Calculated properties

Q: What does hybrid DFT (HSE06) give for a (0 1 0)-oriented Al2PdPt2Zr3Mg surface [Amm2] (18.6 Å thick)?
A: The DOS near EF (about ±0.2 eV) is 0.476 states/eV per atom.

Q: What does DFT (r2SCAN) give for a substitutional aluminum impurity at the boron site in Ni4CaB [P6/mmm] (1 out of 6)?
A: The substitution energy E_sub is 1.15 eV.

Q: What does hybrid DFT (HSE06) give for CsSnFBr2 [P21/m]?
A: The smallest interatomic separation is 2.038 angstrom.

Q: What does DFT (r2SCAN) give for Al2ScYO6 [Pmn2_1]?
A: The speed of sound (shear waves, polycrystal) is 5.112 km s⁻¹ and the Debye temperature from elastic wave velocities is 791.3 K.